Computed values

| Crystal | Symmetry | System | Method | Calculated widest DOS gap near the Fermi level EF [eV] | Calculated energy gap between occupied and unoccupied states [eV] | experiment |
|---|---|---|---|---|---|---|
| zinc-blende SiGe | - | - | GFN1-xTB (tight binding) | 0.339 | 0.339 | Si0.5Ge0.5 (alloy, amorphous): optical gap = 1.45 eV (film, hydrogenated a-Si,Ge:H, about 50 at.% Ge, glow discharge, Tauc plot) |
| tin carbide | P6_3mc | - | DFT (PBEsol) | 0.780 | 0.780 | - |
| TiSnS3Se | P3m1 | neutral point defect Sn_Ti, cell size N_atoms = 24 | PBE0 | 0.828 | 0.828 | - |
| Cd3ZnS3Se | Ima2 | neutral point defect V_S (site 2 of 2), cell size N_atoms = 32 | DFT-LDA | 1.222 | 1.222 | - |